## Ni6GeSi (Fm-3m)
the RPA on formation and cohesion (on r²SCAN's orbitals) results
formation energy E_f at the RPA level: -0.29 eV atom⁻¹
RPA atomization energy per atom: 4.53 eV atom⁻¹